Calculated properties

Compound	System	Method	Remark	Result
reaction Si2Cl6* → 2 SiCl3* on Si/Ti-terminated C54-TiSi2(131) (axes a < b < c)	-	harmonic transition-state theory on RPBE//rev-vdW-DF2	the path may rise further; only an estimate, as no saddle converged	log10 of the reverse rate constant in s⁻¹ at 300 °C, per site at unit coverages -15.5; log10 of the reactive uptake coefficient per gas-surface collision at T = 300 °C -13.4
Si(100)-(2×1), with one H on each dimer atom	etch step (*Si)2(*SiH)SiH + OH(g) → (*Si)2(*SiH)Si• + H2O(g) (OH• taking H), 1.18 nm² cell	HSE06-D3(BJ)//r2SCAN+rVV10 with a ωB97M-V cluster correction	r2SCAN+rVV10 missed its lab check on barriers; no saddle was found; semilocal DFT tends to lower or remove radicals' barriers	overall barrier height (greatest energy of any state above any preceding one, desorption steps included) 0.21 eV
AlN(101̄0) slab with a single H adsorbed on every top-layer N and a single NH₂ on every top-layer Al	band of the antisymmetric N-H stretch of weakly hydrogen-bonded NH2 bonded to Al (2 modes per cell) at the reacting site after the step N-H* + N-Hf(NH2)3* → (N)2Hf(NH2)2* + NH3 (earlier: HfCl4 binds at N-H and loses Cl as HCl, then NH3 replaces the grafted group's Cl with NH2, releasing HCl (three times)), supercell cross-section 0.9 nm²	rev-vdW-DF2	not checked against measurements; the product may have lower forms	integrated IR absorption intensity per cell, polarised along the surface normal 0.0 km/mol
isolated Co_ad on Cu(100) with a 1/4 ML O adlayer	-	RPBE	the same calculation in r2SCAN+rVV10 missed its lab check on metal adatoms; the added element's arrangement is assumed	energy change on adsorbing an isolated atom on the surface (negative if bound) -3.718 eV
a-InGaZnO (In:Ga:Zn = 3:2:1)	O atom (neighbours Zn at 2.00 Å (which has 3 O), Zn at 2.10 Å (4 O), In at 2.10 Å (4 O), In at 2.35 Å (5 O); 2.47 Å from the defect) at an O vacancy holding two H (charge 0; as two H on metals; the missing O was bonded to 1 In, 1 Ga and 1 Zn; nearest metals Ga at 1.8 Å, Zn at 1.9 Å, In at 2.2 Å, Ga at 3.2 Å and Ga at 3.5 Å)	HSE06 on r2SCAN geometries	such values missed their lab check; a learned potential made the glass; the sign means little, as η is near 1	¹⁷O C_Q 1.12 MHz; ηQ 0.95
zinc blende indium phosphide	sulfur–vacancy defect pair (S_P–V_In), global-minimum configuration found for each charge state	r²SCAN	-	minimum principal component of the elastic dipole tensor, charge state -1, Fermi level at the valence band maximum (positive for expansion) -9.9 eV; intermediate principal value of the force dipole tensor (elastic dipole, positive for dilation of the crystal) in the -1 charge state, EF at the valence band top -5.8 eV; highest elastic dipole principal value for the defect with charge -1, Fermi level at the top of the valence band (expansion positive) -4.1 eV
decomposition of SiH₂I₂* to SiH₂I* + I* over silicon-terminated NbSi₂(101̄2) with preadsorbed fluorine (16.3 atoms/nm²)	cell cross-section 1.53 nm^2	rev-vdW-DF2	not checked against measurements; the surface itself rearranges; it may split as it lands; the layer rearranges into a higher form than its reference, and a lower one may exist; an adsorbed state may be short-lived; the layer has a lower arrangement that the search missed; may include a further rebuilding of the surface	ΔEr (each adsorbed species calculated separately) 0.99 eV
amorphous In-Ga oxide (In:Ga = 1:2)	H atom (neighbours Ga at 1.62 Å (which has 3 O), In at 2.11 Å (5 O), In at 2.44 Å (5 O); nearest O at 2.58 and 2.73 Å) at an O vacancy holding one H (charge +1; as H on metal; the missing O was bonded to 2 In and 1 Ga; nearest metals Ga at 1.7 Å, In at 2.1 Å, In at 2.3 Å, Ga at 3.4 Å and Ga at 3.5 Å)	LAK on r2SCAN geometries	such values missed their lab check, which had only other elements; a learned potential made the glass	²H C_Q 0.079 MHz; ηQ 0.30